When FeRh (Pm-3m) is measured, the saturation moment per atom is 1.85 μB (CsCl-type, polycrystal, 52.0 at.% Rh; high-temperature ferromagnetic phase, extrapolated to 0 K, magnetization).
Task: estimate the DFT (r2SCAN) result for B2 FeRh (Pm3̄m, No. 221).
Answer: net magnetic moment 2.20 μB/atom

Q: What does hybrid DFT (HSE06) give for Ti2TaMoSe8 (Cm)?
A: The net magnetic moment is 0.08 μB/atom.